With HSE, we obtain for CsBeCl3 (Pnma) a calculated band gap E_g of 7.19 eV.
With DD-RSH-CAM with spin-orbit coupling, we obtain for CaPbCl4 (I41/amd) a calculated band gap E_g of 5.40 eV.
Calculations on PdCuSn (P63/mmc) with r²SCAN yield a calculated band gap E_g of 0.00 eV.
Calculations on KHPOF5 (P21) with r²SCAN+rVV10 yield a calculated band gap E_g of 6.83 eV.
With G0W0 with spin-orbit coupling, we obtain for IrP3H6 (R32) a calculated band gap E_g of 3.60 eV.
With r²SCAN, we obtain for Co2B (I4/mcm) a calculated band gap E_g of 0.00 eV. Measurements on it find a band gap of 0 eV (a metal, no gap).
Calculations on Rb2NbVCl6 (P-3m1) with r²SCAN+U+rVV10 yield a calculated band gap E_g of 1.86 eV.
Calculations on HgMnF6 (R-3) with HSE yield a calculated band gap E_g of 4.45 eV.